Simulation summary

hexagonal ordered Ba<sub>0.5</sub>Sr<sub>0.5</sub>As in P-6m2 by PET-OMAD-S (machine-learned potential) → shear modulus (Hill average) 19.66 GPa, Young's modulus (Hill average) 49.82 GPa, elastic constant C11 64.04 GPa, elastic constant C12 31.31 GPa, elastic constant C13 20.04 GPa, elastic constant C33 54.11 GPa
PtCu2Al2 in Cm by EAM (force field) → volume 13.8 Å³ per atom
BiAlO2S in P4mm by SevenNet-l3i5 (machine-learned potential) (remark: without LO-TO splitting) → highest zone-center phonon frequency 543 cm⁻¹
orthorhombic TiRu<sub>2</sub>IrAl<sub>2</sub> in Cmmm by GGA-PBEsol → density of states within about 0.2 eV of the Fermi level 0.403 states/eV per atom, shear modulus (Hill average) 122.0 GPa, Young's modulus (Hill average) 312.0 GPa, Poisson's ratio (Hill average) 0.278, longitudinal speed of sound in a polycrystal 6.266 km/s, transverse speed of sound in a polycrystal 3.473 km/s